{"formula": "Pd5AuIn4", "sg": "P4/mmm", "xc": "N12", "electronic DOS in a window of about ±0.4 eV centered on the Fermi energy [states/eV per atom]": 0.339}
{"formula": "Ta2Mo3Fe", "sg": "R-3m", "xc": "PBEsol", "enthalpy of formation [eV per atom]": 0.01}
{"formula": "vanadium monoxide", "sg": "R-3m", "xc": "HSE06", "theoretical band gap [eV]": 0.00}
{"formula": "Na16Ba6N", "sg": "Im-3m", "case": "neutral vacant sodium site (VNa) (8-fold site), 46-atom simulation cell", "xc": "HSE06", "electronic DOS in a window of about ±0.4 eV centered on the Fermi energy [states/eV per atom]": 0.675}
{"formula": "Rh5In6", "sg": "Immm", "case": "(001) surface plane, slab thickness = 20.3 Å", "xc": "r2SCAN", "electronic DOS in a window of about ±0.2 eV centered on the Fermi energy [states/eV per atom]": 0.424}
{"formula": "Ca2VO4", "sg": "Pbam", "xc": "HSEsol", "maximum spin magnetic moment on a single atom [μ_B]": 0.851}
{"formula": "Sc4Zr5", "sg": "I4/mmm", "case": "(110) surface plane, slab thickness = 13.5 Å", "xc": "WC", "WF [eV]": 3.31}
{"formula": "GaAl2B2P2N3", "sg": "Cm", "xc": "r2SCAN", "enthalpy of formation [eV per atom]": -0.51}
{"formula": "Rb2TlBr3", "sg": "Immm", "case": "(001) surface plane, slab thickness = 21.5 Å", "xc": "HSE06", "VBM depth below vacuum [eV]": 5.45}
{"formula": "Ca2H3Br", "sg": "P-3m1", "case": "neutral vacant bromine site (VBr), 54-atom simulation cell", "xc": "TASK", "net μ_spin per cell [μ_B]": 1, "maximum spin magnetic moment on a single atom [μ_B]": 0.018}
{"formula": "ordered Zr3Se1.5S0.5", "sg": "Amm2", "xc": "r2SCAN", "volume [Å^3/atom]": 21.7}
{"formula": "Ni5Si", "sg": "Cmmm", "xc": "PBEsol", "volume [Å^3/atom]": 10.4}